{"compound": "Ba3SrBi2O9", "space_group": "P-3m1", "method": "DFT (r2SCAN)", "elastic shear modulus [GPa]": 49.7, "elastic modulus [GPa]": 128, "lateral contraction ratio ν": 0.29, "crystal density [g/cm^3]": 7.07, "inverse volume compressibility [GPa]": 98.5, "universal anisotropy factor AU": 0.50}